First-principles data

Cu2InSeS2 [Cc], (010) face, 17.4-Å-thick slab by HSE06 → workfunction 6.04 eV
CdSn5Se6 [C2/m] by LAK → calculated band gap 0.34 eV
α-iron disilicide by HSE06 → electronic DOS in a window of about ±0.4 eV centered on the Fermi energy 0.267 states/eV per atom
TaNb2WC3 [R3m], neutral W-on-Ta antisite defect (WTa), cell size N_atoms = 28 by HSE06 → electronic DOS in a window of about ±0.4 eV centered on the Fermi energy 0.357 states/eV per atom
Rb2KAu3Bi2 [R-3m], neutral Rb-on-K antisite, 32-atom cell by HSE06 → calculated largest spacing between adjacent energy levels near the Fermi level 1.415 eV, calculated gap between the highest occupied and lowest unoccupied levels 1.415 eV
Mg14GaSn [Amm2] by HSEsol → electronic DOS in a window of about ±0.4 eV centered on the Fermi energy 0.330 states/eV per atom
cubic Rb3Bi, (110) face, 12.6-Å-thick slab by HSE06 → ⟨dNN⟩ 3.787 Å, geometric slab thickness excluding atomic radii 10.67 Å, minimum atomic pair distance r_min 3.726 Å
Nb3B2 [P4/mbm], Mo-for-Nb substitution (MoNb) (6-fold site), 1-in-18 replacement by r²SCAN+SOC → energy of substitution 0.41 eV